Crystal, System, Functional, Remark, Result
Zr–N bond breaking by OH⁻(aq) in the Zr(OH)3-NH2 cluster model of an oxidized Zr nitride surface, "3 additional explicit water molecules, 1 M etchant, hydrolysis", ωB97M-V/SMD//B3LYP-D4, this method missed its lab check; includes the metal's uptake of water; the metal may hold too few waters, G(reactant complex) − G(separated reactants) at 25 °C -127.9 kJ/mol; Gibbs free energy of activation for Zr–N bond cleavage at 25 °C relative to the separated reactants -88.0 kJ/mol; G(product complex) − G(separated reactants) at 25 °C -116.3 kJ/mol
aqueous cleavage of the Si-Si bond of SiH3-SiH3 (a cluster model of silicon) by HF with H3O⁺, "adduct-free direct pathway, 1 M etchant as a preformed complex, 3 added explicit waters", ωB97M-V/C-PCM//B3LYP-D4, this method missed its lab check, "G(reactant complex) − G(separated reactants) at 25 °C 35.5 kJ/mol; ΔG(separated reactants → TS, 25 °C) for concerted Si–F formation, Si–Si cleavage and 3 H transfers 155.9 kJ/mol; G(product complex) − G(separated reactants) at 25 °C -56.0 kJ/mol"
HF2⁻-mediated Si–N bond breaking in the Si(NH2)(OH)2-N(SiH3)2 cluster model of silicon nitride in water, "plus 3 explicit H2O, etchant conc. 1 M, proceeding associatively", LC-ωPBE-D3(BJ)/SMD//B3LYP-D4, this method missed its lab check, "G(reactant complex) − G(separated reactants) at 25 °C 8.7 kJ/mol; Gibbs free energy of the first transition state (Si-F bond formation) relative to the separated reactants at 25 °C 40.6 kJ/mol; ΔG(INT1, adduct) at 25 °C relative to separated reactants -5.4 kJ/mol; relative free energy of TS2 at 25 °C (Si-F bond formation, separated reactants taken as zero) 22.8 kJ/mol; relative Gibbs energy of the adduct INT2 (25 °C, separated reactants as zero) -15.7 kJ/mol; G_rel of the 3rd intermediate (adduct, T = 25 °C, zero at isolated reactants) 39.7 kJ/mol"
Ge–Ge bond cleavage in the SiGe cluster model GeH(SiH3)2-GeH3 by HF2⁻ in aqueous solution, "with 3 extra water molecules treated explicitly, 1 mol L⁻¹ etchant, direct pathway involving no adduct", ωB97M-V/SMD//B3LYP-D4, this method missed its lab check, "G(reactant complex) − G(separated reactants) at 25 °C 28.3 kJ/mol; Gibbs free energy of the first transition state (Ge-F bond formation and Ge-Ge bond cleavage) relative to the separated reactants at 25 °C 161.5 kJ/mol; intermediate free energy referenced to the free reactants (bond broken, entering group bonded to the centre, 25 °C) 148.3 kJ/mol; G(product complex) − G(separated reactants) at 25 °C 40.1 kJ/mol"
Ge-Ge bond breaking by HF in aqueous germanium etching (cluster model Ge(GeH3)(OH)2-GeH3), "plus 3 explicit H2O, etchant conc. 1 M, proceeding associatively", r²SCAN-D4/SMD//B3LYP-D4, this method missed its lab check, "G(reactant complex) − G(separated reactants) at 25 °C 6.6 kJ/mol; ΔG(INT1, adduct) at 25 °C relative to separated reactants 48.4 kJ/mol; Gibbs energy change from the separated reactants to transition state 2 (Ge–Ge bond scission) at 25 °C 120.7 kJ/mol; free energy of intermediate 2, with the bond cleaved and a new group on the centre, relative to the isolated reactants at 25 °C 114.2 kJ/mol; free energy of the third transition state (2 hydrogen transfers) relative to the isolated reactants at 25 °C 108.5 kJ/mol; G(product complex) − G(separated reactants) at 25 °C -1.4 kJ/mol"
the aqueous cleavage of the Ga-P bond of Ga(OH)2(H2O)-PH2 (a cluster model of GaP) by OH⁻, "6 further explicit waters, etchant at 1 mol/L, hydrolysis", PBE0-D3(BJ)/SMD//B3LYP-D4, this method missed its lab check; includes the metal's uptake of water; the metal may hold too few waters, "G(reactant complex) − G(separated reactants) at 25 °C -62.1 kJ/mol; Gibbs energy of the first transition state relative to the separated reactants (Ga-P breaks, 25 °C) 22.5 kJ/mol; Gibbs energy of the intermediate relative to the separated reactants (with the bond broken and no new group other than water on the metal, 25 °C) 13.0 kJ/mol; G(product complex) − G(separated reactants) at 25 °C -56.3 kJ/mol"
"Al–O bond scission in aqueous Al(OH)2(H2O)-OAl(OH)2(H2O), a molecular model of Al2O3, by H2O with the aid of NH3", "3 additional explicit water molecules, 1 M etchant, hydrolysis", ωB97M-V/SMD//B3LYP-D4, "this method missed its lab check; includes the metal's uptake of water; the metal may hold too few waters; forms with a further bridge, which can be much lower, were left out", G(reactant complex) − G(separated reactants) at 25 °C -36.5 kJ/mol; Gibbs free energy of activation for Al–O bond cleavage at 25 °C relative to the separated reactants 1.8 kJ/mol; G(product complex) − G(separated reactants) at 25 °C -17.8 kJ/mol
the aqueous cleavage of the Si-O bond of SiF3-OSiH3 (a cluster model of SiO2) by water (helped by HF), "3 further explicit waters, etchant at 1 mol/L, associative path", ωB97M-V/C-PCM//B3LYP-D4, this method missed its lab check, "G(reactant complex) − G(separated reactants) at 25 °C 29.7 kJ/mol; Gibbs free energy of the first transition state (Si-O bond formation) relative to the separated reactants at 25 °C 41.9 kJ/mol; ΔG(INT1, adduct) at 25 °C relative to separated reactants 25.3 kJ/mol; G_rel of the 2nd TS (2 H transfers, T = 25 °C, zero at isolated reactants) 40.6 kJ/mol; relative Gibbs energy of the adduct INT2 (25 °C, separated reactants as zero) 29.8 kJ/mol; G_rel of the 3rd intermediate (adduct, T = 25 °C, zero at isolated reactants) 45.7 kJ/mol"
the aqueous cleavage of the Si-O bond of Si(OH)2-O in the ring Si(OH)2O(SiH2O)2 (a cluster model of strained SiO2) by HF with H3O⁺, "3 further explicit waters, etchant at 1 mol/L, its parts already together, associative path", ωB97M-V/SMD//B3LYP-D4, this method missed its lab check, "G(reactant complex) − G(separated reactants) at 25 °C 30.2 kJ/mol; first transition-state free energy with respect to infinitely separated reactants (silicon–fluorine bond formation and hydrogen transfer, 25 °C) 61.9 kJ/mol; ΔG(INT1, adduct) at 25 °C relative to separated reactants 49.0 kJ/mol; TS2 free energy referenced to the free reactants (H-transfer step, T = 25 °C) 49.8 kJ/mol; relative Gibbs energy of the adduct INT2 (25 °C, separated reactants as zero) 38.4 kJ/mol; G(product complex) − G(separated reactants) at 25 °C -1.5 kJ/mol"
the aqueous cleavage of the Si-O bond of Si(CH3)3-OH (a cluster model of a low-k organosilicate) by H3PO4, "3 further explicit waters, etchant at 1 mol/L, direct path with no adduct", PBE0-D3(BJ)/SMD//B3LYP-D4, this method missed its lab check, G(reactant complex) − G(separated reactants) at 25 °C 15.4 kJ/mol; G(product complex) − G(separated reactants) at 25 °C -4.0 kJ/mol
"Si–Si scission by F⁻(aq) at SiH2-Si in a Si(100) cluster model (edge site, H-terminated Si10 cage)", "with 3 extra water molecules treated explicitly, 1 mol L⁻¹ etchant, direct pathway involving no adduct", ωB97M-V/SMD//B3LYP-D4, this method missed its lab check, "G(reactant complex) − G(separated reactants) at 25 °C 32.4 kJ/mol; Gibbs free energy of the first transition state (Si-F bond formation and Si-Si bond cleavage) relative to the separated reactants at 25 °C 85.5 kJ/mol; intermediate free energy referenced to the free reactants (bond broken, entering group bonded to the centre, 25 °C) 69.5 kJ/mol; G(TS2) − G(separated reactants) for the Si–O bond-forming and H-transfer step at 25 °C 94.3 kJ/mol; G(product complex) − G(separated reactants) at 25 °C -18.9 kJ/mol"
"aqueous etch step in which H2O, aided by the F⁻ ion, breaks the Si-O bond of the SiO2 model cluster Si(OSiH3)F2-OSiH3", "plus 3 explicit H2O, etchant conc. 1 M, proceeding associatively", PBE0-D3(BJ)/SMD//B3LYP-D4, this method missed its lab check, "G(reactant complex) − G(separated reactants) at 25 °C 25.0 kJ/mol; Gibbs free energy of the first transition state (Si-O bond formation) relative to the separated reactants at 25 °C 48.2 kJ/mol; ΔG(INT1, adduct) at 25 °C relative to separated reactants 6.9 kJ/mol; TS2 free energy referenced to the free reactants (H-transfer step, T = 25 °C) 25.3 kJ/mol; relative Gibbs energy of the adduct INT2 (25 °C, separated reactants as zero) 12.1 kJ/mol; ΔG(TS3, Si–O cleavage + H transfer) vs. separated reactants at 25 °C 44.2 kJ/mol"
the aqueous cleavage of the Si-Br bond of SiH(SiH3)2-Br (a cluster model of silicon after a halogen's etch) by HF2⁻, "3 further explicit waters, etchant at 1 mol/L, associative path", r²SCAN-D4/SMD//B3LYP-D4, this method missed its lab check, G(reactant complex) − G(separated reactants) at 25 °C 21.1 kJ/mol; free energy of the adduct intermediate relative to the isolated reactants at 25 °C -11.6 kJ/mol; ΔG‡(TS2) with respect to the separated reactants for Si–Br bond scission at 25 °C 52.9 kJ/mol; G(product complex) − G(separated reactants) at 25 °C -33.5 kJ/mol
wet-etch step in which HF in water breaks the Ga-P bond of the GaP cluster model Ga(OH)2(H2O)-PH2, "no further explicit waters, etchant at 1 mol/L, a path on which the metal first binds the new group", DLPNO-CCSD(T)/CBS//B3LYP-D4 plus ωB97M-V/SMD solvation, this method missed its lab check; includes the metal's uptake of water; the metal may hold too few waters, "G(reactant complex) − G(separated reactants) at 25 °C -1.8 kJ/mol; first transition-state free energy with respect to infinitely separated reactants (gallium–fluorine bond formation and hydrogen transfer, 25 °C) 31.4 kJ/mol; ΔG of the first intermediate (bond unbroken, new non-aqua ligand on the metal) vs. separated reactants at 25 °C -31.8 kJ/mol; G_rel of the 2nd TS (2 H transfers, T = 25 °C, zero at isolated reactants) 50.9 kJ/mol; G_rel of intermediate 2 after coordination of a new non-water ligand to the metal and before bond cleavage (25 °C, reference: separated reactants) -18.6 kJ/mol; TS3 free energy vs. free reactants (Ga-P bond rupture, 25 °C) 14.9 kJ/mol"
Al-Sb bond oxidation in an aqueous medium with H2O2 as the oxidizing agent (AlSb represented by an Al(OH)2(H2O)-SbH2 cluster), "with 3 extra water molecules treated explicitly, 1 mol L⁻¹ etchant, oxidation via a multistep mechanism", PBE0-D3(BJ)/SMD//B3LYP-D4, this method missed its lab check; includes the metal's uptake of water; the metal may hold too few waters, "G(reactant complex) − G(separated reactants) at 25 °C -11.9 kJ/mol; Gibbs free energy of the first transition state (Al-O bond formation) relative to the separated reactants at 25 °C 10.2 kJ/mol; ΔG of the first intermediate (bond unbroken, new non-aqua ligand on the metal) vs. separated reactants at 25 °C 9.5 kJ/mol; G_rel of the 2nd TS (3 H transfers, T = 25 °C, zero at isolated reactants) 26.3 kJ/mol; G_rel of intermediate 2 after coordination of a new non-water ligand to the metal and before bond cleavage (25 °C, reference: separated reactants) -8.1 kJ/mol; Gibbs energy of the third transition state relative to the separated reactants (Sb-O forms, Al-Sb breaks, O-O breaks and H transfer, 25 °C) 34.3 kJ/mol"
the aqueous cleavage of the Si-Ge bond of SiH2(GeH3)-GeH3 (a cluster model of SiGe) by water (helped by ethylenediamine), "3 further explicit waters, etchant at 1 mol/L, associative path", PBE0-D3(BJ)/SMD//B3LYP-D4, this method missed its lab check, "G(reactant complex) − G(separated reactants) at 25 °C 20.5 kJ/mol; Gibbs free energy of the first transition state (Si-O bond formation) relative to the separated reactants at 25 °C 67.7 kJ/mol; ΔG(INT1, adduct) at 25 °C relative to separated reactants 46.3 kJ/mol; free energy of intermediate 2, with the bond cleaved and a new group on the centre, relative to the isolated reactants at 25 °C 34.9 kJ/mol; G(TS3, H transfer) − G(isolated reactants) at 25 °C 44.2 kJ/mol; G(product complex) − G(separated reactants) at 25 °C -21.3 kJ/mol"
aqueous oxidation of the Si-Si bond of Si(GeH3)2(OH)-SiH3 (a cluster model of SiGe) by HO2⁻, "with 3 extra water molecules treated explicitly, 1 mol L⁻¹ etchant, oxidation via a multistep mechanism", r²SCAN-D4/SMD//B3LYP-D4, this method missed its lab check, "G(reactant complex) − G(separated reactants) at 25 °C -22.3 kJ/mol; Gibbs free energy of the first transition state (Si-O bond formation) relative to the separated reactants at 25 °C 18.9 kJ/mol; free energy of the adduct intermediate relative to the isolated reactants at 25 °C -6.0 kJ/mol; Gibbs free energy change from the free reactants to the second transition state (Si–O bond forms as the Si–Si and O–O bonds break, with 2 hydrogen transfers) at 25 °C -7.8 kJ/mol; G(product complex) − G(separated reactants) at 25 °C -524.2 kJ/mol"
aqueous acid attack by H3O⁺ on cluster-modeled low-k organosilicate (Si(CH3)3-CH3) with hydrolytic Si-C bond rupture, "microsolvated by 3 additional H2O, c(etchant) = 1 mol/L, dissociative path", LC-ωPBE-D3(BJ)/SMD//B3LYP-D4, "this method missed its lab check; probably too high, as the hydronium must stay beside the bond", "G(reactant complex) − G(separated reactants) at 25 °C 31.2 kJ/mol; Gibbs energy of the first transition state relative to the separated reactants (Si-C breaks and H transfer, 25 °C) 156.3 kJ/mol; Gibbs free energy of the intermediate (bond cleaved, nothing in its place) relative to the separated reactants at 25 °C 137.9 kJ/mol; G(TS2) − G(separated reactants) for the Si–O bond-forming and H-transfer step at 25 °C 146.5 kJ/mol; G(product complex) − G(separated reactants) at 25 °C -51.6 kJ/mol"
Si–Si bond oxidation in Si(SiH3)3-SiH3 (Si cluster model) by aqueous HO2⁻, "with 3 extra water molecules treated explicitly, 1 mol L⁻¹ etchant, oxidation via a multistep mechanism", ωB97M-V/C-PCM//B3LYP-D4, this method missed its lab check; a structure keeps a stray imaginary mode, G(reactant complex) − G(separated reactants) at 25 °C 23.7 kJ/mol
aqueous cleavage of the Si-O bond of Si(CH3)3-OSi(OH)3 (a cluster model of a silylated oxide or low-k film) by H2O2 (keeping its O-O bond), "plus 3 explicit H2O, etchant conc. 1 M, proceeding associatively", ωB97M-V/C-PCM//B3LYP-D4, this method missed its lab check, G(reactant complex) − G(separated reactants) at 25 °C 19.2 kJ/mol; free energy of the adduct intermediate relative to the isolated reactants at 25 °C 152.8 kJ/mol; G(product complex) − G(separated reactants) at 25 °C 38.5 kJ/mol
"Si-O bond breaking by acid hydrolysis (H3O⁺, aqueous) in the Si(OH)3-OSi(OH)3 cluster model of SiO2", "plus 3 explicit H2O, etchant conc. 1 M, proceeding associatively", ωB97M-V/SMD//B3LYP-D4, "this method missed its lab check; probably too high, as the hydronium must stay beside the bond", "G(reactant complex) − G(separated reactants) at 25 °C 24.1 kJ/mol; first transition-state free energy with respect to infinitely separated reactants (silicon–oxygen bond formation and hydrogen transfer, 25 °C) 86.7 kJ/mol; free energy of the adduct intermediate relative to the isolated reactants at 25 °C 80.7 kJ/mol; ΔG_TS2 (Si-O breaking + H transfer, T = 25 °C, relative to the free reactants) 85.2 kJ/mol; G(product complex) − G(separated reactants) at 25 °C 47.0 kJ/mol"
Ge–H bond scission by HF2⁻(aq) in the GeH(GeH3)2-H cluster model of germanium, "with 3 extra water molecules treated explicitly, 1 mol L⁻¹ etchant, direct pathway involving no adduct", PBE0-D3(BJ)/SMD//B3LYP-D4, this method missed its lab check, G(reactant complex) − G(separated reactants) at 25 °C 28.3 kJ/mol; free energy barrier measured from the isolated reactants at 25 °C for forming Ge–F and breaking Ge–H with H transfer 135.0 kJ/mol; G(product complex) − G(separated reactants) at 25 °C 37.3 kJ/mol
Si-Ge bond oxidation in an aqueous medium with HO2⁻ as the oxidant (SiGe represented by a SiH(OH)2-GeH3 cluster), "with 3 extra water molecules treated explicitly, 1 mol L⁻¹ etchant, oxidation via a multistep mechanism", PBE0-D3(BJ)/SMD//B3LYP-D4, this method missed its lab check, "G(reactant complex) − G(separated reactants) at 25 °C -17.8 kJ/mol; Gibbs free energy of the first transition state (Si-O bond formation) relative to the separated reactants at 25 °C 20.7 kJ/mol; free energy of the adduct intermediate relative to the isolated reactants at 25 °C -1.0 kJ/mol; G(TS2) − G(separated reactants) at 25 °C (TS2: Ge–O formation, Si–Ge and O–O cleavage, H transfer) 8.0 kJ/mol; G(product complex) − G(separated reactants) at 25 °C -467.8 kJ/mol"
Si-C bond breaking by F⁻ in the water-solvated Si(OSiH3)3-CH3 cluster model of a low-dielectric-constant organosilicate, "plus 3 explicit H2O, etchant conc. 1 M, proceeding associatively", DLPNO-CCSD(T)/CBS//B3LYP-D4 plus ωB97M-V/SMD solvation, this method missed its lab check, "G(reactant complex) − G(separated reactants) at 25 °C 47.3 kJ/mol; Gibbs free energy of the first transition state (Si-F bond formation) relative to the separated reactants at 25 °C 64.1 kJ/mol; free energy of the adduct intermediate relative to the isolated reactants at 25 °C 53.1 kJ/mol; Gibbs energy of the second transition state relative to the separated reactants (Si-O forms, Si-C breaks and H transfer, 25 °C) 202.9 kJ/mol; G(product complex) − G(separated reactants) at 25 °C -56.4 kJ/mol"
the aqueous cleavage of the Ta-O bond of TaO(OH)2-OTaO(OH)2 (a cluster model of Ta2O5) by water (helped by NH3), "3 further explicit waters, etchant at 1 mol/L, hydrolysis", ωB97M-V/C-PCM//B3LYP-D4, "this method missed its lab check; includes the metal's uptake of water; the metal may hold too few waters; forms with a further bridge, which can be much lower, were left out", G(reactant complex) − G(separated reactants) at 25 °C -131.9 kJ/mol; G(product complex) − G(separated reactants) at 25 °C -29.7 kJ/mol
aqueous cleavage of the Si-O bond of Si(OH)2-O in the ring Si(OH)2O(Si(OH)2O) (a cluster model of strained SiO2) by water, "in neat water with 3 additional explicit waters, associative route", LC-ωPBE-D3(BJ)/SMD//B3LYP-D4, this method missed its lab check, "G(reactant complex) − G(separated reactants) at 25 °C -2.7 kJ/mol; Gibbs free energy of the first transition state (Si-O bond formation) relative to the separated reactants at 25 °C 13.7 kJ/mol; ΔG(INT1, adduct) at 25 °C relative to separated reactants 5.2 kJ/mol; relative Gibbs energy of the adduct INT2 (25 °C, separated reactants as zero) 10.7 kJ/mol; G(product complex) − G(separated reactants) at 25 °C -80.6 kJ/mol"
the aqueous cleavage of the Si-O bond of Si(OSiH3)(OH)2-OSiH3 (a cluster model of SiO2) by NH2OH (by its O), "3 further explicit waters, etchant at 1 mol/L, associative path", r²SCAN-D4/SMD//B3LYP-D4, this method missed its lab check, G(reactant complex) − G(separated reactants) at 25 °C 12.4 kJ/mol; Gibbs free energy of the first transition state (Si-O bond formation) relative to the separated reactants at 25 °C 39.6 kJ/mol; free energy of the adduct intermediate relative to the isolated reactants at 25 °C 32.5 kJ/mol; ΔG‡(TS2) with respect to the separated reactants for Si–O bond scission at 25 °C 81.6 kJ/mol; G(product complex) − G(separated reactants) at 25 °C 34.9 kJ/mol
the aqueous cleavage of the Si-O bond of SiH2(OSiH3)-OSiH3 (a cluster model of hydrogen silsesquioxane) by HF2⁻, "3 further explicit waters, etchant at 1 mol/L, associative path", PBE0-D3(BJ)/SMD//B3LYP-D4, this method missed its lab check, "G(reactant complex) − G(separated reactants) at 25 °C 35.0 kJ/mol; Gibbs free energy of the first transition state (Si-F bond formation) relative to the separated reactants at 25 °C 51.3 kJ/mol; free energy of the adduct intermediate relative to the isolated reactants at 25 °C 37.4 kJ/mol; ΔG_TS2 (Si-O breaking + H transfer, T = 25 °C, relative to the free reactants) 42.3 kJ/mol; G(product complex) − G(separated reactants) at 25 °C 16.1 kJ/mol"
the aqueous cleavage of the Si-N bond of Si(OH)3-NH2 (a cluster model of silicon nitride) by water, "no further explicit waters, etchant at 1 mol/L, associative path", PBE0-D3(BJ)/SMD//B3LYP-D4, this method missed its lab check, "G(reactant complex) − G(separated reactants) at 25 °C 4.9 kJ/mol; first transition-state free energy with respect to infinitely separated reactants (silicon–oxygen bond formation and hydrogen transfer, 25 °C) 84.7 kJ/mol; free energy of the adduct intermediate relative to the isolated reactants at 25 °C -11.0 kJ/mol; ΔG‡(TS2) with respect to the separated reactants for Si–N bond scission at 25 °C 1.4 kJ/mol; G(product complex) − G(separated reactants) at 25 °C -43.9 kJ/mol"
the aqueous cleavage of the Si-O bond of Si(CH3)2(OH)-OSi(OH)3 (a cluster model of a low-k organosilicate) by acid hydrolysis with H3O⁺, "3 further explicit waters, etchant at 1 mol/L, associative path", ωB97M-V/SMD//B3LYP-D4, "this method missed its lab check; probably too high, as the hydronium must stay beside the bond", G(reactant complex) − G(separated reactants) at 25 °C 22.8 kJ/mol; free energy of the adduct intermediate relative to the isolated reactants at 25 °C 86.3 kJ/mol; ΔG‡(TS2) with respect to the separated reactants for Si–O bond scission at 25 °C 95.1 kJ/mol; G(product complex) − G(separated reactants) at 25 °C 52.5 kJ/mol
"Sn(OH)3-NHSn(OH)3 + HCl reaction in water (Sn–N cleavage, cluster model of an oxidized Sn nitride surface)", "reactants plus 3 explicit H2O, preformed etchant complex conc. 1 M, incoming group attaches to the metal first", ωB97M-V/SMD//B3LYP-D4, "this method missed its lab check; includes the metal's uptake of water; the metal may hold too few waters; forms with a further bridge, which can be much lower, were left out", "G(reactant complex) − G(separated reactants) at 25 °C -111.4 kJ/mol; Gibbs free energy of the first transition state (Sn-Cl bond formation) relative to the separated reactants at 25 °C -93.6 kJ/mol; ΔG(separated reactants → intermediate) at 25 °C, with the bond still intact and a new ligand other than water on the metal -131.2 kJ/mol; ΔG‡(TS2) with respect to the separated reactants for Sn–N bond scission at 25 °C -79.4 kJ/mol; G(product complex) − G(separated reactants) at 25 °C -126.8 kJ/mol"
the aqueous cleavage of the Si-O bond of SiF3-OSi(OH)2F (a cluster model of SiO2) by F⁻, "3 further explicit waters, etchant at 1 mol/L, associative path", PBE0-D3(BJ)/SMD//B3LYP-D4, this method missed its lab check, "G(reactant complex) − G(separated reactants) at 25 °C 4.9 kJ/mol; ΔG(INT1, adduct) at 25 °C relative to separated reactants -46.2 kJ/mol; relative free energy of TS2 at 25 °C (Si-O bond formation, separated reactants taken as zero) -17.4 kJ/mol; relative Gibbs energy of the adduct INT2 (25 °C, separated reactants as zero) -32.3 kJ/mol; free-energy change from the separated reactants to the third transition state at 25 °C (breaking of the Si-O bond and transfer of 2 H) 2.9 kJ/mol; G(product complex) − G(separated reactants) at 25 °C -34.7 kJ/mol"